Calculated properties

Within PBEsol, Fe2Si (diiron silicide) (P-62m) is found to have a N(E) within ~0.2 eV of E_F of 0.683 states/eV per atom, a spin polarization ratio near the Fermi energy of -53.69 % and a maximum spin magnetic moment on a single atom of 2.172 μB. normal spinel magnesium aluminum oxide was studied in r2SCAN-L, where its calculated smallest direct gap equals 5.840 eV. Mn3Ga4 (Immm) was studied in PET-OMat-S (machine-learned potential), where its ΔH_f equals 0.0 eV/atom. C10H8Br2Cl2As2Pt (P-1) was studied in r2SCAN+D3(BJ), where its calculated smallest direct gap equals 1.138 eV. Within r2SCAN, HfZrW4 (F-43m) (at the lattice parameters of HfZrCo4) is found to have a mean nearest-neighbour (NN) spacing of 2.549 Å and an average of the 6 shortest interatomic distances from the W site of 2.411 Å. Fe8RuNi (P3m1) was studied in r2SCAN, where its atomic volume equals 12 A^3/atom. Within SevenNet-0 (machine-learned potential), BeMnS2 (I-42d) is found to have a lowest zone-center optical phonon frequency (negative if imaginary) of 97.81 cm-1. brookite titania (Pbca) (shear strain of +4.5% between the [010] and [001] directions) was studied in Buckingham (force field), where its total energy per atom referenced to zero strain equals 10.55 meV/atom and its stress in shear equals 7.091 GPa. InAl5As5Sb (Cm) (at the lattice parameters of InAl5P5Sb) was studied in evGW0@r2SCAN, where its calculated smallest direct gap equals 1.801 eV. Ti2FeIr2PdAl2 (P-4m2) was studied in r2SCAN, where its atomic volume equals 14 A^3/atom. TaNb5C6 (R32) (ε_biax = -1% in the (0001) plane) was studied in LDA, where its N(E) within ~0.4 eV of E_F equals 0.422 states/eV per atom. Within MEAM (force field), B19 VPt (Pmma) (+1.2% uniaxial strain parallel to [100]) is found to have a total energy per atom referenced to zero strain of 2.799 meV/atom and an axial stress under uniaxial loading (tensile positive) of 4.890 GPa. LiScTe2 (P-3m1) was studied in r2SCAN+D3(BJ), where its atomic volume equals 25 A^3/atom. Hf6WSi (Pm-3) was studied in PBEsol, where its N(E) within ~0.2 eV of E_F equals 1.507 states/eV per atom. Within PBEsol+D3(BJ), K3SeF (Pm-3m) (at the lattice parameters of K3TeF) is found to have a K_0 of 19 GPa. K2LiMnH6 (P-3m1) was studied in HSE06, where its magnetic moment equals 0.2 μ_B/atom. HfTaAl (P63/mmc) was studied in RPA@r2SCAN, where its ΔH_f equals -0.2 eV/atom. Within PET-OMat-S (machine-learned potential), MnFe3Co2Pd4 (Pmm2) is found to have a ΔH_f of 0.0 eV/atom. Within LDA, SnTaS2Te2 (P3m1) is found to have a N(E) within ~0.2 eV of E_F of 0.657 states/eV per atom. Within PET-OMat-S (machine-learned potential), CoAl2SO8 (Cmmm) (+1.6% biaxial strain in the (001) plane) is found to have an atomic volume of 9 A^3/atom. Within r2SCAN, LaYNi4Ga2 (P-6m2) ((0001) in-plane biaxial strain of +3.6%, no out-of-plane cell relaxation) is found to have a mean nearest-neighbour (NN) spacing of 2.566 Å, a shortest La nearest-neighbour distance of 2.815 Å and a longest La–X distance (X = first-shell neighbor) of 3.482 Å. NbMn3Pd12 (P4/mmm) was studied in SevenNet-0 (machine-learned potential) (remark: without LO-TO splitting), where its highest Γ-point phonon frequency equals 168 cm-1. When Kr (solid, Fm-3m) is measured, the electron mass is 0.5 m_e (from Wannier series of methyl iodide impurity, impurity absorption spectra). Kr (P63/mmc) was studied in LDA, where its electron effective mass equals 0.39 m_e. Fe10SnSi (C2/m) was studied in PBEsol, where its magnetic moment equals 1.7 μ_B/atom.